Relaxed structures from a DFT study of one H2O molecule in amorphous Na2Si2O5

They can include metastable forms, forms that only their symmetry keeps from distorting, and reference structures, such as a clean host or a free molecule. Many lattices were held, and may come from another functional. Learned potentials proposed many of the starting structures, and made any amorphous part.

A cell of the film with one added H2O (2 H, 24 Na, 61 O and 24 Si atoms), relaxed in r2SCAN+rVV10:
111
Lattice="12.013 0.8759 -0.0353 0.8504 10.7735 -0.0115 -0.0292 -0.0181 11.2346" pbc="T T T"
Na 8.25 1.366 -0.013
O 1.287 3.028 0.232
Na 7.946 5.344 0.294
O 3.175 8.356 0.339
O 11.269 6.91 0.394
O 7.604 10.468 0.446
Na 3.047 1.514 0.684
Na 4.51 6.178 0.724
O 5.126 10.088 0.698
O 7.191 3.219 0.865
Si 8.374 9.199 1.098
Na 1.298 7.16 1.237
Si 4.072 9.162 1.446
Si 0.951 3.153 1.764
Si 10.918 6.338 1.936
O 9.554 9.963 1.915
Na 9.246 3.541 1.973
O 4.866 4.029 2.026
O 9.461 5.757 2.041
O 7.485 8.207 2.006
O 2.808 5.693 2.119
O 12.018 2.744 2.22
Si 6.303 3.185 2.201
O 12.125 5.308 2.268
O 4.883 8.036 2.306
O 5.785 1.596 2.412
O 3.088 10.091 2.352
O 2.384 3.069 2.608
Si 3.425 4.402 2.829
O 11.21 7.665 2.837
O 9.985 1.222 2.898
O 1.002 8.625 3.046
Si 6.297 8.305 3.138
Si 9.852 10.75 3.289
Si 11.33 1.998 3.46
O 7.171 3.705 3.457
O 6.279 9.896 3.483
Si 2.177 9.639 3.648
Si 5.982 0.617 3.667
Si 11.86 8.679 3.909
O 8.472 11.292 3.974
Na 8.55 5.701 4.116
O 0.424 0.163 4.189
O 10.646 9.772 4.306
O 3.688 4.516 4.411
O 6.495 7.323 4.362
O 10.618 3.04 4.493
Na 2.677 6.643 4.546
Na 2.709 2.251 4.737
Na 5.847 5.081 4.687
O 5.08 1.218 4.847
O 3.072 9.031 4.784
Na 8.215 2.584 5.159
O 12.523 8.13 5.204
O 10.498 5.59 5.384
Si 11.183 4.19 5.548
O 0.822 3.079 5.648
Na 4.686 8.355 6.302
Si 5.024 1.598 6.433
O 6.263 2.66 6.523
O 7.519 4.972 6.455
Na 7.388 7.283 6.485
Na 1.676 8.819 6.458
Na 12.415 6.633 6.746
Na 10.038 9.839 6.701
O 3.628 2.192 6.821
Na 3.328 4.423 6.815
O 8.928 1.357 6.897
O 2.942 6.822 6.87
O 11.046 3.682 7.135
O 6.201 10.991 7.233
Si 0.759 2.747 7.36
Si 6.783 3.927 7.398
Na 11.08 1.292 7.584
O 8.081 9.106 7.625
O 12.039 9.882 7.804
O 1.04 1.312 7.943
Na 9.437 5.052 7.854
O 1.347 4.055 8.028
O 5.715 7.115 7.98
O 5.46 4.473 8.204
Si 7.276 10.306 8.265
Si 8.526 1.747 8.383
Si 2.764 7.022 8.423
O 7.81 3.281 8.512
Na 3.092 1.023 8.766
O 7.332 0.732 8.947
O 1.187 6.781 8.883
O 3.025 8.586 8.919
Si 5.303 5.957 8.979
Si 12.19 8.976 9.075
O 3.652 5.989 9.341
O 10.784 8.291 9.444
O 9.705 1.737 9.475
Na 7.402 7.677 9.453
O 6.341 9.776 9.541
O 9.367 6.071 9.829
Na 1.487 4.704 10.09
Na 0.113 1.431 10.262
H 9.864 2.969 10.325
Na 5.905 3.313 10.26
Si 2.463 9.258 10.327
O 6.073 5.869 10.376
O 0.867 8.817 10.431
O 4.84 1.407 10.528
Si 10.105 7.293 10.508
O 2.751 10.78 10.503
H 9.979 4.545 10.576
Si 6.15 10.722 10.874
O 10.09 3.678 11.029
O 8.943 8.245 11.184

A cell of the film with one added H2O (2 H, 24 Na, 61 O and 24 Si atoms), relaxed in r2SCAN+rVV10:
111
Lattice="12.013 0.8759 -0.0353 0.8504 10.7735 -0.0115 -0.0292 -0.0181 11.2346" pbc="T T T"
O 8.949 8.162 0.044
O 3.242 8.377 0.224
Na 8.206 1.315 0.254
O 0.895 2.93 0.255
Na 2.951 1.6 0.522
O 11.367 6.978 0.483
O 7.538 10.358 0.545
Na 4.45 6.274 0.578
Na 7.695 5.81 0.676
O 5.021 10.255 0.781
O 7.34 3.382 0.889
Na 1.364 7.162 1.154
Si 8.333 9.105 1.181
Si 4.033 9.186 1.411
Si 0.906 3.129 1.826
O 9.599 5.505 1.804
O 4.937 4.027 1.901
O 2.857 5.676 1.978
Si 10.963 6.265 1.961
O 9.492 9.884 2.003
O 7.47 8.053 2.078
Si 6.415 3.263 2.2
O 4.879 8.082 2.256
O 2.926 9.955 2.311
O 5.975 1.64 2.402
O 2.459 3.05 2.413
O 12.264 5.38 2.353
O 12.061 2.785 2.499
Si 3.498 4.394 2.685
O 10.022 1.112 2.862
O 10.953 7.545 2.978
O 0.931 8.385 3.064
Si 6.246 8.331 3.165
Si 9.863 10.706 3.337
O 6.363 9.941 3.381
Si 11.304 1.859 3.552
O 7.078 3.795 3.552
Si 2.1 9.441 3.629
Si 6.071 0.652 3.661
Na 8.597 5.426 3.815
Si 11.746 8.552 3.956
O 8.532 11.299 4.066
O 1.214 10.706 4.198
O 3.701 4.493 4.28
O 10.639 9.734 4.374
Na 2.568 6.506 4.492
O 6.325 7.424 4.452
Na 2.766 2.299 4.621
O 3.026 8.818 4.729
O 10.648 2.662 4.803
Na 5.831 5.144 4.801
O 5.165 1.199 4.863
O 10.513 5.29 4.936
Na 8.222 2.621 5.24
O 12.378 7.994 5.276
Si 11.228 4.03 5.523
O 0.871 3.003 5.643
H 10.171 6.389 5.811
Na 4.7 8.145 6.147
H 10.763 7.737 6.225
Si 5.052 1.685 6.421
O 6.239 2.801 6.509
O 7.588 5.037 6.548
O 10.016 7.16 6.495
Na 7.581 7.397 6.482
Na 1.637 8.756 6.452
O 3.602 2.205 6.713
Na 3.424 4.402 6.836
Na 9.92 9.915 6.813
Na 0.584 5.654 6.892
O 2.868 6.71 6.869
O 8.906 1.462 7.137
O 11.118 3.887 7.175
O 5.39 0.428 7.39
Na 11.059 1.291 7.38
Si 0.829 2.745 7.366
Si 6.8 4.005 7.456
O 8.03 9.247 7.741
O 11.98 9.862 7.813
O 0.991 1.275 7.909
Na 9.463 5.221 7.922
O 5.725 7.181 7.933
O 1.512 3.983 8.071
O 5.446 4.556 8.219
Si 2.737 6.999 8.417
Si 7.266 10.45 8.405
Na 3.126 0.919 8.607
Si 8.533 1.869 8.632
O 7.727 3.358 8.644
O 2.978 8.595 8.806
O 1.161 6.769 8.917
Si 5.324 6.052 8.964
Si 12.156 8.971 9.097
O 7.373 0.789 9.179
O 3.678 6.065 9.372
Na 7.432 7.772 9.413
O 10.769 8.308 9.561
O 6.258 9.889 9.617
O 9.663 2.01 9.771
O 9.471 5.969 9.989
Na 12.035 2.094 10.093
Na 1.323 4.648 10.15
Si 2.49 9.274 10.235
Na 5.95 3.445 10.351
O 6.108 6.008 10.357
O 0.891 8.862 10.399
O 2.794 10.795 10.388
Si 10.144 7.25 10.61
O 4.92 1.519 10.667
Si 6.123 10.798 10.98
Na 9.46 3.945 11.148

A cell of the film with one added H2O (2 H, 24 Na, 61 O and 24 Si atoms), relaxed in r2SCAN+rVV10:
111
Lattice="12.013 0.8759 -0.0353 0.8504 10.7735 -0.0115 -0.0292 -0.0181 11.2346" pbc="T T T"
Na 9.457 3.961 0.009
O 8.927 8.135 0.056
Na 8.19 1.312 0.242
O 1.018 3.045 0.203
O 3.157 8.381 0.275
Na 2.959 1.571 0.546
O 11.324 6.952 0.476
O 7.533 10.341 0.52
Na 4.428 6.305 0.626
O 5.018 10.222 0.703
Na 7.658 5.829 0.775
O 7.344 3.401 0.909
Na 1.341 7.115 1.176
Si 8.309 9.091 1.187
Si 3.995 9.231 1.399
Si 0.933 3.182 1.777
O 9.579 5.572 1.949
O 4.944 4.018 1.958
O 2.868 5.673 2.037
Si 10.967 6.306 1.987
O 9.472 9.874 2.005
O 7.428 8.066 2.104
Si 6.433 3.265 2.229
O 4.822 8.116 2.247
O 11.995 2.816 2.29
O 2.974 10.106 2.304
O 6.011 1.634 2.392
O 12.258 5.396 2.353
O 2.447 3.048 2.45
Si 3.498 4.382 2.738
O 9.95 1.199 2.801
O 11.054 7.625 2.952
O 0.99 8.525 2.987
Si 6.177 8.35 3.174
Si 9.871 10.74 3.305
Si 11.245 1.987 3.43
O 6.327 9.959 3.373
O 7.112 3.777 3.581
Si 2.103 9.609 3.606
Si 6.072 0.651 3.657
Si 11.863 8.649 3.916
Na 8.733 5.289 4.042
O 0.313 0.094 4.13
O 8.529 11.266 4.072
O 3.703 4.474 4.331
O 10.733 9.822 4.315
H 9.389 7.913 4.425
Na 2.702 6.623 4.472
O 6.162 7.456 4.468
Na 2.8 2.211 4.63
O 10.575 2.922 4.589
O 3.013 9.024 4.743
O 5.165 1.231 4.843
Na 5.841 5.147 4.793
O 12.553 8.087 5.189
Na 8.212 2.539 5.255
O 10.74 5.496 5.288
H 9.974 6.79 5.347
O 9.295 7.543 5.313
O 0.901 2.878 5.629
Si 11.282 4.055 5.562
Na 4.653 8.255 6.195
Si 5.078 1.655 6.423
O 6.244 2.794 6.511
Na 7.397 7.372 6.484
Na 1.635 8.813 6.461
O 7.608 5.019 6.585
Na 0.54 5.675 6.734
Na 9.95 9.736 6.682
O 3.631 2.151 6.763
Na 3.389 4.383 6.77
O 2.907 6.751 6.855
O 8.919 1.428 7.13
O 11.141 3.667 7.169
Si 0.868 2.64 7.349
O 6.341 11.134 7.301
Si 6.789 3.989 7.472
Na 11.06 1.247 7.564
O 8.085 9.158 7.778
O 11.948 9.82 7.811
O 1.069 1.196 7.944
O 1.473 3.953 7.991
Na 9.479 4.936 8.019
O 5.668 7.186 7.979
O 5.438 4.547 8.23
Si 2.724 7.002 8.401
Si 7.321 10.393 8.382
Si 8.536 1.834 8.623
Na 3.168 0.854 8.661
O 7.707 3.314 8.653
O 2.944 8.587 8.847
O 1.146 6.732 8.864
Si 5.283 6.033 8.991
Si 12.118 8.905 9.075
O 7.404 0.736 9.179
O 3.63 6.036 9.372
Na 7.386 7.734 9.448
O 10.735 8.197 9.499
O 6.262 9.88 9.572
O 9.675 2.018 9.754
Na 1.512 4.658 10.041
O 9.409 5.913 10.016
Na 12.069 2.199 10.13
Si 2.407 9.252 10.266
Na 5.944 3.459 10.375
O 6.06 5.985 10.39
O 0.821 8.786 10.402
O 2.706 10.773 10.442
O 4.923 1.507 10.636
Si 10.102 7.201 10.604
Si 6.132 10.783 10.936

A cell of the film with one added H2O (2 H, 24 Na, 61 O and 24 Si atoms), relaxed in r2SCAN+rVV10:
111
Lattice="12.013 0.8759 -0.0353 0.8504 10.7735 -0.0115 -0.0292 -0.0181 11.2346" pbc="T T T"
Na 7.777 1.429 0.01
O 9.023 8.177 0.085
O 1.112 2.954 0.238
O 10.056 1.606 0.325
O 3.149 8.398 0.303
Na 7.933 5.543 0.363
O 11.371 6.878 0.362
Na 3.066 1.597 0.522
O 7.542 10.293 0.547
H 11.316 11.532 0.529
Na 4.492 6.228 0.682
O 5.023 10.18 0.674
O 7.25 3.39 0.884
Si 8.395 9.101 1.219
Na 1.335 7.156 1.253
Si 4.04 9.187 1.432
Na 9.414 3.338 1.732
Si 0.96 3.118 1.8
O 9.598 5.577 1.91
Si 10.999 6.288 1.905
O 4.901 4.045 1.986
O 9.532 9.937 2.018
O 2.848 5.698 2.106
O 7.548 8.062 2.141
Si 6.374 3.288 2.225
O 4.907 8.065 2.239
O 12.258 5.349 2.292
O 5.948 1.669 2.448
O 12.022 2.78 2.393
O 3.036 10.053 2.368
O 2.455 3.042 2.515
Si 3.466 4.396 2.793
O 11.155 7.639 2.808
O 10.028 1.158 3.062
O 0.944 8.6 3.064
Si 6.271 8.311 3.16
O 6.327 9.927 3.347
Si 9.86 10.711 3.391
O 7.184 3.846 3.49
Si 11.351 1.963 3.598
Si 6.037 0.627 3.667
Si 2.154 9.571 3.67
Na 8.593 5.706 3.927
Si 11.823 8.605 3.921
O 8.493 11.276 4.072
O 0.463 0.108 4.276
O 3.707 4.474 4.379
O 6.343 7.395 4.448
O 10.619 9.68 4.384
Na 2.636 6.555 4.552
Na 2.692 2.238 4.686
O 10.655 2.952 4.679
Na 5.844 5.081 4.794
O 3.061 8.913 4.766
O 5.087 1.123 4.859
Na 8.226 2.707 5.15
O 10.541 5.63 5.075
O 12.524 8.039 5.189
Si 11.208 4.29 5.498
O 0.857 3.181 5.627
Na 4.705 8.175 6.187
Si 5.029 1.652 6.401
O 6.139 2.853 6.355
Na 7.467 7.222 6.507
Na 1.644 8.751 6.453
O 7.613 4.966 6.623
Na 9.974 9.827 6.698
O 8.796 1.356 6.827
O 3.586 2.145 6.757
Na 3.332 4.396 6.8
Na 12.355 6.627 6.804
O 2.908 6.767 6.887
O 11.083 3.947 7.123
Na 11.036 1.366 7.283
Si 0.775 2.84 7.332
O 5.497 0.436 7.374
Si 6.713 3.941 7.423
O 8.027 9.096 7.58
O 0.967 1.362 7.847
O 11.982 9.932 7.788
O 5.703 7.145 7.958
O 1.431 4.075 8.07
O 5.388 4.518 8.209
Si 8.499 1.717 8.342
Si 7.332 10.311 8.305
Na 9.417 4.532 8.395
Si 2.726 7.021 8.431
Na 3.037 0.894 8.566
O 7.548 3.097 8.559
O 1.137 6.831 8.895
O 2.984 8.607 8.871
Si 5.278 6.013 8.975
O 8.428 11.311 9.048
Si 12.15 9.043 9.073
O 9.82 2.033 9.199
O 3.639 6.059 9.392
Na 7.473 7.652 9.402
O 10.757 8.374 9.514
O 6.351 9.784 9.55
O 9.368 6.107 9.84
Na 0.13 1.385 10.092
Na 1.266 4.727 10.144
Na 5.842 3.48 10.346
Si 2.461 9.3 10.279
O 6.074 5.92 10.36
O 0.848 8.926 10.4
O 2.791 10.821 10.399
H 9.948 1.697 10.492
Si 10.143 7.281 10.534
O 5.082 1.431 10.623
Si 6.167 10.681 10.915

A cell of the film with one added H2O (2 H, 24 Na, 61 O and 24 Si atoms), relaxed in r2SCAN+rVV10:
111
Lattice="12.013 0.8759 -0.0353 0.8504 10.7735 -0.0115 -0.0292 -0.0181 11.2346" pbc="T T T"
O 8.986 8.162 0.024
O 1.001 2.87 0.289
O 3.262 8.335 0.288
Na 8.249 1.304 0.354
O 11.369 6.906 0.382
Na 2.961 1.514 0.645
Na 4.398 6.219 0.625
O 7.542 10.338 0.605
O 7.3 3.353 0.927
Na 7.554 5.81 0.911
O 5.021 10.204 0.86
Na 1.333 7.137 1.237
Si 8.371 9.078 1.187
Si 4.055 9.113 1.498
O 9.572 5.5 1.757
Si 0.932 3.09 1.856
Si 10.953 6.235 1.88
O 4.932 4.019 1.983
O 9.537 9.865 1.99
O 2.845 5.67 2.075
O 7.526 8.017 2.093
Si 6.407 3.239 2.26
O 12.228 5.333 2.312
O 4.938 8.009 2.307
O 2.962 9.834 2.446
O 5.966 1.62 2.468
O 12.103 2.728 2.517
O 2.463 3.044 2.5
Si 3.493 4.391 2.778
O 10.092 1.036 2.882
O 10.992 7.537 2.868
O 0.993 8.282 3.24
Si 6.313 8.285 3.2
Si 9.913 10.647 3.347
O 6.415 9.896 3.406
Si 11.344 1.818 3.587
O 7.108 3.778 3.591
Si 6.116 0.606 3.703
Si 2.123 9.376 3.788
Na 8.742 5.331 3.885
Si 11.729 8.429 4.006
O 8.586 11.265 4.069
O 1.25 10.684 4.266
O 3.712 4.477 4.369
O 10.638 9.642 4.385
O 6.403 7.39 4.493
Na 2.804 2.249 4.659
Na 2.505 6.499 4.654
O 10.65 2.632 4.804
O 5.237 1.122 4.935
Na 5.866 5.124 4.85
O 3.025 8.836 4.95
O 10.492 5.25 5.213
Na 8.216 2.602 5.307
O 12.217 7.728 5.308
Si 11.238 3.953 5.613
O 0.895 2.923 5.679
Na 4.726 8.006 6.192
H 10.822 7.494 6.252
Si 5.076 1.591 6.49
Na 7.611 7.335 6.546
O 6.227 2.74 6.615
O 7.539 4.983 6.628
Na 9.955 9.958 6.74
O 3.613 2.094 6.75
Na 2.056 9.705 6.846
Na 3.473 4.303 6.893
Na 0.696 5.483 6.908
O 2.951 6.568 6.913
O 10.053 7.394 6.888
O 8.838 1.434 7.197
O 11.191 3.657 7.263
Si 0.899 2.551 7.37
O 6.266 11.113 7.451
Si 6.773 3.956 7.555
Na 10.957 1.338 7.67
Na 9.562 5.246 7.661
H 10.235 7.874 7.717
O 1.09 1.037 7.801
O 8.097 9.191 7.834
O 12.092 9.898 7.809
O 5.741 7.12 8.016
O 1.578 3.75 8.151
O 5.415 4.498 8.32
Si 2.754 6.956 8.424
Si 7.287 10.371 8.488
Si 8.484 1.821 8.701
Na 3.193 1.062 8.806
O 7.69 3.311 8.759
O 3.002 8.554 8.839
O 1.168 6.726 8.889
Si 5.31 6.004 9.051
Si 12.222 8.968 9.07
O 7.357 0.733 9.276
O 3.663 6.049 9.45
Na 7.439 7.669 9.468
O 10.792 8.339 9.495
O 6.273 9.803 9.693
O 9.666 1.953 9.793
O 9.46 6.038 9.8
Na 1.335 4.591 10.154
Na 12.023 2.059 10.264
Si 2.526 9.22 10.286
Na 5.87 3.397 10.431
O 6.091 5.951 10.449
O 0.927 8.793 10.428
O 2.799 10.749 10.439
Si 10.148 7.253 10.527
O 4.872 1.442 10.693
Na 9.197 4.033 10.901
Si 6.117 10.735 11.038

A cell of the film with one added H2O (2 H, 24 Na, 61 O and 24 Si atoms), relaxed in r2SCAN+rVV10:
111
Lattice="12.013 0.8759 -0.0353 0.8504 10.7735 -0.0115 -0.0292 -0.0181 11.2346" pbc="T T T"
O 8.922 8.238 -0.024
O 1.446 3.061 0.231
O 11.302 6.994 0.302
O 3.135 8.427 0.293
Na 8.175 1.359 0.409
O 7.513 10.41 0.44
Na 4.363 6.314 0.638
Na 3.044 1.512 0.67
O 5.022 10.19 0.653
O 7.264 3.479 0.895
Na 7.549 5.897 0.858
Si 8.295 9.171 1.119
Na 1.291 7.193 1.221
Si 4.005 9.24 1.418
Si 1.037 3.217 1.742
O 9.537 5.697 1.818
Si 10.957 6.365 1.824
O 4.901 4.071 2.014
O 7.41 8.135 2.013
O 9.435 9.964 1.953
O 12.032 2.795 2.062
O 2.83 5.732 2.11
Si 6.394 3.322 2.241
O 12.199 5.385 2.184
O 4.83 8.142 2.29
O 3.017 10.142 2.332
O 6.001 1.679 2.366
O 2.425 3.12 2.641
O 9.996 1.185 2.776
Si 3.477 4.463 2.837
O 11.162 7.685 2.768
O 0.991 8.62 3.048
Si 6.226 8.403 3.153
Si 11.284 2.063 3.293
Si 9.875 10.755 3.29
O 6.351 10.013 3.363
Si 6.085 0.712 3.647
O 7.111 3.807 3.584
Si 2.11 9.693 3.644
Na 8.848 5.236 3.889
Si 11.847 8.643 3.891
O 0.366 0.248 4.08
O 7.697 0.569 4.061
O 10.608 3.127 4.324
O 10.664 9.771 4.295
O 3.741 4.594 4.413
O 6.311 7.506 4.445
Na 2.653 6.73 4.558
Na 2.786 2.207 4.669
O 5.172 1.317 4.819
Na 5.879 5.202 4.815
O 3.008 9.148 4.812
O 12.493 8.012 5.146
Na 8.221 2.586 5.302
O 0.885 3.12 5.511
Si 11.231 4.154 5.457
O 10.511 5.546 5.462
Na 4.689 8.285 6.196
Si 5.052 1.633 6.427
Na 7.439 7.31 6.455
O 7.523 4.977 6.597
O 6.287 2.671 6.655
Na 0.502 5.676 6.721
Na 1.919 9.638 6.709
Na 10.052 9.951 6.744
O 3.644 2.229 6.765
Na 3.351 4.431 6.755
O 2.954 6.761 6.84
O 11.134 3.474 6.969
Si 0.841 2.523 7.132
O 8.946 1.457 7.177
O 6.191 11.002 7.189
O 1.166 1.014 7.45
Si 6.763 3.951 7.54
O 8.076 9.151 7.641
Na 9.529 4.98 7.698
O 12.08 9.936 7.78
Na 11.037 1.366 7.968
O 5.695 7.139 7.95
O 1.329 3.734 8.058
O 5.408 4.511 8.289
Si 7.23 10.33 8.266
Si 2.715 7.056 8.362
Si 8.451 1.785 8.655
O 7.731 3.335 8.729
Na 3.03 1.172 8.772
O 1.133 6.756 8.804
O 2.947 8.626 8.856
O 7.227 0.737 9.042
H 11.96 4.478 9.045
Si 5.263 6.031 8.994
Si 12.157 8.973 9.013
O 3.603 6.071 9.352
Na 7.401 7.702 9.387
O 10.715 8.357 9.384
O 6.244 9.79 9.507
O 11.226 4.344 9.7
H 10.644 5.151 9.697
O 9.355 6.12 9.771
O 9.521 1.822 9.858
Na 1.652 4.689 10.047
Si 2.389 9.292 10.273
Na 5.81 3.434 10.409
O 6.018 6.007 10.408
O 0.823 8.774 10.402
O 2.596 10.837 10.414
O 4.827 1.456 10.516
Si 10.078 7.351 10.472
Na 11.907 2.312 10.692
Na 9.087 3.976 10.8
Si 6.101 10.75 10.832

A cell of the film (24 Na, 60 O and 24 Si atoms), relaxed in r2SCAN+rVV10:
108
Lattice="12.013 0.8759 -0.0353 0.8504 10.7735 -0.0115 -0.0292 -0.0181 11.2346" pbc="T T T"
Na 8.346 1.361 0.024
O 1.116 3.014 0.168
Na 7.946 5.37 0.308
O 3.213 8.359 0.308
O 11.244 6.963 0.41
O 7.592 10.522 0.535
Na 2.976 1.515 0.598
Na 4.505 6.22 0.676
O 5.104 10.144 0.726
O 7.274 3.204 0.921
Si 8.366 9.217 1.105
Na 1.301 7.163 1.204
Si 4.075 9.169 1.441
Si 0.919 3.169 1.725
Si 10.917 6.348 1.937
O 7.479 8.137 1.926
O 4.893 4.028 1.962
O 2.825 5.687 2.049
O 9.489 5.686 2.009
O 9.524 9.926 1.992
O 11.974 2.784 2.227
Si 6.322 3.196 2.223
O 12.164 5.357 2.248
Na 9.152 3.533 2.274
O 4.891 8.048 2.304
O 3.055 10.064 2.336
O 5.791 1.626 2.484
O 2.395 3.061 2.486
Si 3.442 4.393 2.751
O 9.995 1.196 2.871
O 11.144 7.657 2.882
Si 6.331 8.278 3.102
O 0.985 8.586 3.055
Si 9.86 10.745 3.329
O 6.391 9.87 3.424
Si 11.325 1.982 3.455
O 7.157 3.745 3.49
Si 2.163 9.608 3.64
Si 6.02 0.602 3.696
Si 11.843 8.657 3.938
O 7.656 0.56 4.036
Na 8.549 5.813 4.095
O 0.426 0.149 4.164
O 3.688 4.483 4.337
O 6.537 7.309 4.337
O 10.664 9.785 4.354
O 10.583 2.993 4.498
Na 2.651 6.606 4.543
Na 2.729 2.233 4.661
Na 5.839 5.074 4.743
O 3.067 9.011 4.773
O 5.091 1.079 4.908
Na 8.209 2.633 5.229
O 10.556 5.602 5.182
O 12.522 8.111 5.227
Si 11.187 4.206 5.474
O 0.823 3.037 5.565
Na 4.726 8.322 6.26
Si 5.017 1.612 6.448
O 6.213 2.727 6.446
O 7.581 4.95 6.529
Na 7.453 7.245 6.544
Na 1.679 8.815 6.464
O 3.594 2.183 6.765
Na 3.323 4.422 6.753
Na 12.266 6.62 6.767
O 3.01 6.817 6.83
Na 10.016 9.882 6.756
O 8.895 1.399 6.97
O 11.061 3.769 7.078
Si 0.777 2.762 7.283
Si 6.753 3.923 7.411
O 6.232 11.119 7.394
Na 11.059 1.341 7.529
O 8.045 9.133 7.621
O 12.035 9.932 7.821
O 1.022 1.331 7.894
O 1.377 4.069 7.94
O 5.72 7.121 7.992
O 5.408 4.483 8.168
Na 9.452 4.689 8.281
Si 7.308 10.328 8.343
Si 2.783 7.019 8.375
Si 8.543 1.765 8.48
O 7.662 3.216 8.582
Na 3.092 0.994 8.707
O 1.195 6.785 8.79
O 3.031 8.584 8.881
Si 5.291 5.951 8.97
Si 12.199 8.965 9.047
O 7.454 0.652 9.077
O 3.64 5.999 9.336
O 10.811 8.236 9.39
O 9.75 1.926 9.517
Na 7.405 7.665 9.46
O 6.374 9.783 9.615
O 9.268 6.134 9.882
Na 1.537 4.672 10.017
Na 12.05 2.223 10.111
Na 5.927 3.349 10.316
Si 2.475 9.239 10.297
O 6.059 5.826 10.365
O 0.889 8.761 10.423
O 4.847 1.439 10.547
Si 10.085 7.322 10.504
O 2.727 10.771 10.454
Si 6.16 10.761 10.921
O 8.99 8.379 11.141

A cell of the film (24 Na, 60 O and 24 Si atoms), relaxed in r2SCAN+rVV10:
108
Lattice="12.013 0.8759 -0.0353 0.8504 10.7735 -0.0115 -0.0292 -0.0181 11.2346" pbc="T T T"
O 8.982 8.15 0.021
O 1.049 2.968 0.225
Na 8.118 1.346 0.32
O 11.356 6.874 0.328
O 3.175 8.39 0.275
O 7.527 10.328 0.479
Na 2.978 1.558 0.571
Na 4.353 6.279 0.572
O 5.009 10.199 0.694
O 7.279 3.436 0.881
Na 7.547 5.88 0.888
Si 8.341 9.1 1.143
Na 1.3 7.16 1.214
Si 4.014 9.198 1.431
Si 0.927 3.139 1.793
O 9.549 5.584 1.807
Si 10.953 6.285 1.859
O 4.908 4.012 1.965
O 2.828 5.677 2.037
O 9.472 9.92 1.967
O 7.459 8.074 2.054
Si 6.405 3.276 2.222
O 12.02 2.731 2.285
O 12.191 5.338 2.314
O 4.866 8.089 2.264
O 6.032 1.632 2.371
O 2.982 10.027 2.366
O 2.429 3.055 2.495
Si 3.47 4.404 2.756
O 11.08 7.623 2.786
O 10.01 1.117 2.884
O 0.96 8.511 3.081
Si 6.242 8.35 3.156
Si 9.875 10.681 3.331
O 6.348 9.962 3.358
Si 11.284 1.955 3.483
Si 6.093 0.656 3.645
O 7.109 3.79 3.562
Si 2.099 9.559 3.688
Na 8.827 5.243 3.93
Si 11.805 8.542 3.919
O 8.543 11.268 4.075
O 0.367 0.094 4.204
O 3.704 4.508 4.342
O 10.636 9.677 4.341
O 6.31 7.456 4.452
O 10.597 2.942 4.581
Na 2.6 6.608 4.587
Na 2.781 2.274 4.666
O 5.194 1.26 4.824
Na 5.853 5.147 4.798
O 3.004 8.99 4.837
O 12.447 7.879 5.158
Na 8.227 2.56 5.264
O 10.468 5.457 5.494
O 0.861 3.058 5.596
Si 11.215 4.087 5.609
Na 4.678 8.16 6.181
Si 5.102 1.627 6.419
Na 7.45 7.327 6.47
O 6.298 2.724 6.59
O 7.547 5.012 6.598
Na 1.966 9.67 6.74
Na 10.071 9.944 6.742
O 3.676 2.175 6.752
Na 3.42 4.38 6.826
Na 0.567 5.601 6.775
O 2.965 6.676 6.86
O 8.973 1.469 7.172
O 11.192 3.583 7.203
O 6.317 11.057 7.247
Si 0.907 2.564 7.266
O 1.183 1.032 7.549
Si 6.786 3.971 7.518
Na 9.538 5.098 7.746
O 8.136 9.149 7.698
O 12.086 9.91 7.795
Na 11.069 1.356 7.905
O 5.727 7.151 7.966
O 1.541 3.772 8.069
O 5.43 4.52 8.274
Si 7.316 10.344 8.328
Si 2.736 7.003 8.378
Na 3.115 1.101 8.744
Si 8.511 1.826 8.653
O 7.729 3.33 8.712
O 1.154 6.735 8.835
O 2.963 8.595 8.831
Si 5.298 6.033 9
Si 12.176 8.948 9.031
O 7.36 0.719 9.125
O 3.651 6.075 9.386
Na 7.455 7.678 9.408
O 10.759 8.305 9.444
O 6.288 9.807 9.537
O 9.623 1.945 9.828
O 9.413 6.027 9.785
Na 1.274 4.635 10.052
Si 2.438 9.256 10.258
Na 5.819 3.45 10.405
O 6.068 5.988 10.405
O 0.854 8.785 10.402
O 2.661 10.798 10.409
Si 10.127 7.243 10.49
O 4.885 1.445 10.57
Na 11.84 1.981 10.747
Na 9.123 4.042 10.872
Si 6.118 10.727 10.889
